Compound; Symmetry; Functional; Hole mass (harmonic mean over directions) [m_e]
AgCN; P6mm, No. 183; mTASK; 1.496